Calculated properties

crystal, system, method, result
"Si(100)-(2×1), with one OH and one H on each dimer, and every OH on the same side of the row, then modified (OH replaced by F: 0.8 per nm²)", "recoil ejection of SiF from the surface, kick along the outward normal to the group SiF as a whole, which has 3 Si-Si bonds to the surface and whose Si lies 2.11 Å below the highest atom, 1.18 nm² cell at 0 K, one trajectory after a recoil of 8.701 eV", r2SCAN molecular dynamics, displacement of the most displaced slab atom as the departing SiF clears the surface 1.01 Å
clean Cu(111) + 4.6 H/nm², "recoil ejection of CuH from the surface, kick along the outward normal to the group CuH as a whole with ligands that it shared with its neighbours, which has 9 Cu-Cu, 1 Cu-H and 2 H-Cu bonds to the surface and whose Cu lies 0.91 Å below the highest atom, 0.66 nm² cell at 0 K, one trajectory after a recoil of 5.276 eV", r2SCAN molecular dynamics, displacement of the most displaced slab atom as the departing CuH clears the surface 1.07 Å
"initially bare Mo(110), then modified (added Br: 4.8 per nm²)", "recoil ejection of MoBr from the surface, kick along the outward normal to the group MoBr as a whole with ligands that it shared with its neighbours, which has 10 Mo-Mo and 2 Br-Mo bonds to the surface and whose Mo lies 2.13 Å below the highest atom, 0.84 nm² cell at 0 K, one trajectory after a recoil of 9.63 eV", r2SCAN molecular dynamics, displacement of the most displaced slab atom as the departing MoBr clears the surface 0.27 Å